CdSe$_4$TeZn$_4$ (#160), biaxial ε$_∥$ = +2%, (0001) plane by HSE06 → perpendicular strain ε$_⊥$ along the (0001) normal -1.248 %
AgF2H (R-3m), -1% biaxial strain in the (0001) plane by PBEsol → perpendicular strain ε$_⊥$ along the (0001) normal 1.378 %
Al$_7$As$_6$P (#160), biaxial ε$_∥$ = +2%, (0001) plane by r²SCAN → perpendicular strain ε$_⊥$ along the (0001) normal -0.917 %
Pt$_3$Si$_3$Ti$_2$Zr (#156), biaxial ε$_∥$ = -2%, (0001) plane by HSE06 → perpendicular strain ε$_⊥$ along the (0001) normal 1.613 %
O$_{12}$Pb$_2$W$_2$Y$_2$Zn (#148), biaxial ε$_∥$ = +1%, (0001) plane by r²SCAN → perpendicular strain ε$_⊥$ along the (0001) normal -0.883 %
C$_3$Ge$_7$Si$_4$ (#160), biaxial ε$_∥$ = +2.4%, (0001) plane by r²SCAN → perpendicular strain ε$_⊥$ along the (0001) normal -0.781 %
N$_2$Sc$_3$Y (#194), biaxial ε$_∥$ = -2.4%, (0001) plane by r²SCAN → perpendicular strain ε$_⊥$ along the (0001) normal 0.825 %
NiAg4Al5 (P3m1), -2% biaxial strain in the (0001) plane by r²SCAN → perpendicular strain ε$_⊥$ along the (0001) normal 1.954 %